Simulation summary

A surface Hf atom (bonded to 6 O, and to O of the adsorbate; 1.6 Å below the adsorbate-free surface's top heavy atom; one of 2 alike) beside the adsorbed product of the step O-H* + VO(OiPr)3 → O-VO(OiPr)2* + iPrOH on hydroxylated monoclinic HfO2(-111), with 2.3 terminal OH and 2.3 bridging OH per nm² (coverage 0.76 per nm²) was studied in HSE06 ΔSCF on r²SCAN+rVV10 geometries (remark: its lab check passed, but had no case like this; the product may have lower forms; less sure for a transition metal in a compound), where its Hf 4f7/2 BE shift from the substrate signal equals 0.16 eV.